diamond(111) surface with a full monolayer of H, one per top C atom, etch step (*C)3CH + HF(g) → (*C)3CF + H2(g) (HF replacing H), in-plane cell area of 0.88 nm²; r2SCAN+rVV10 (remark: charges from the smooth valence density); Bader charge of the reacting C atom at the transition state 0.00 e; Bader charge of the reacting F atom at the transition state -0.75 e